DFT results

TbMoSi in Pmmn was studied in r²SCAN, where its calculated density equals 8.04 g/cm³, its ΔE vs. competing phases equals 29 meV atom⁻¹ and its electronic DOS g(EF) equals 0.56 per eV per atom.

Within r²SCAN, BaHfSe3 in No. 62 is found to have a calculated density of 6.33 g/cm³, a ΔE vs. competing phases of 28 meV atom⁻¹ and an E_coh of 5.10 eV per atom.

Ni2RhO6 in No. 136 was studied in r²SCAN, where its calculated density equals 6.26 g/cm³, its ΔE vs. competing phases equals 67 meV atom⁻¹, its E_coh equals 4.38 eV per atom and its electronic DOS g(EF) equals 0.23 per eV per atom.

Within r²SCAN, Zr3TiSb5 in No. 193 is found to have a calculated density of 7.58 g/cm³, a ΔE vs. competing phases of 187 meV atom⁻¹, an E_coh of 4.33 eV per atom and an electronic DOS g(EF) of 0.71 per eV per atom.